Ru (0001), bare, reaction HfCl4 → HfCl3* + Cl* at a full inhibitor layer of methanesulfonic acid (bound by MeSO3H → CH3SO3* + ½ H2; 5.7 per nm²), 1.57 nm² periodic slab model | r2SCAN+rVV10 (remark: includes a rearrangement of the surface; the inhibitors move aside, over an unknown barrier) | Bader charge on the reacting Ru atom in the transition state 0.07 e | Bader charge on the reacting Hf atom in the transition state 2.52 e | Bader charge on the reacting Cl atom in the transition state -0.63 e